{"formula": "ZnSnSbAs", "sg": "No. 160", "case": "T/K = 300", "xc": "r2SCAN+rVV10", "heat-carrier mean free path (median) [nm]": 120, "median group velocity of heat-carrying phonons [km/s]": 1.9, "median relaxation time of heat-carrying phonons [ps]": 69}
{"formula": "Zn₂Sn₂AsP₃", "sg": "No. 5", "xc": "r2SCAN", "constant-volume specific heat (Cv, 298 K) [J g⁻¹ K⁻¹]": 0.338}
{"formula": "Mg₃SnTe₄", "sg": "No. 13", "case": "T/K = 300", "xc": "r2SCAN+rVV10", "third-order force as a percentage of the second-order force for classical thermal displacements": 25, "four-phonon share of heat-carrying phonon scattering in per cent": 11}
{"formula": "Sc₂AlF₉", "sg": "No. 164", "case": "mobile holes (h⁺)", "xc": "r2SCAN with spin–orbit coupling", "thermoelectric power at 900 K and a carrier density of 1e+18 cm⁻³ [uV/K]": 893, "thermoelectric power at 900 K and a carrier density of 1e+19 cm⁻³ [uV/K]": 695, "thermoelectric power at 900 K and a carrier density of 1e+20 cm⁻³ [uV/K]": 497, "thermoelectric power at 900 K and a carrier density of 1e+21 cm⁻³ [uV/K]": 298}